formula, space group, theory, bulk modulus [GPa]
La4S4TeSe, C2/m, HISS, 49
Ca4Zn2SbAsBi2, Cm, GGA-PBEsol, 42
Zr-Rh-In compound Zr4RhIn, "P4/mmm, No. 123", GGA-PBEsol, 121
SrPtZn2Ga, Imm2, PET-MAD-S 1.6 (machine-learned potential), 68
Cu-Sn-Bi compound CuSnBi, "F-43m, No. 216", GGA-PBEsol, 70
GaAl2B2As5, "R3m, No. 160", PET-MAD-S 1.6 (machine-learned potential), 86
La-Rh-Co compound LaRhCo2, "R-3m, No. 166", GGA-PBEsol, 117
Ta-Pt compound TaPt, "Pmma, No. 51", GGA-PBEsol, 271